DFT results

According to mBJ, monoclinic Hf<sub>3</sub>SnGe<sub>2</sub>Si<sub>2</sub>O<sub>16</sub> (C2) has an electron band mass of 0.63 m_0.

According to PBE, a neutral vacancy on the S sublattice (site 2 of 4) in monoclinic SiGe<sub>3</sub>S<sub>8</sub> (C2) (supercell size: 24 atoms) has an average outward displacement of the defect's nearest neighbors of -0.385 Å and a largest atomic shift in the host crystal of 0.542 Å.

According to r2SCAN, monoclinic K<sub>3</sub>TaNb<sub>2</sub>O<sub>9</sub> (Cm) has a lattice parameter along the a axis of 5.689 Å, a unit-cell parameter b of 5.677 Å, a lattice parameter c of 11.99 Å and a conventional-cell β of 90.10 °.

According to rev-vdW-DF2, the (11-20) trigonal InAlPAs surface (P3m1) (8.2 Å thick film) has a valence band maximum below the vacuum level of 5.44 eV.